{"compound": "wurtzite beryllium oxide", "space_group": "P63mc, no. 186", "system": "Er_Be center, atoms exchanged with reservoirs of the pure elements", "method": "HSE06", "remark": "the guest's 4f shell is frozen; not checked against measurements", "formation energy at the VBM for charge state -3 [eV]": 32.16}
{"compound": "Mo3Al", "space_group": "Pm-3n", "system": "C trapped at a vacancy of Mo, C next to 4 Mo and 2 Al", "method": "r2SCAN", "remark": "rough, from a coarse k-mesh", "trace of the relaxation volume tensor [Å^3]": -4.0}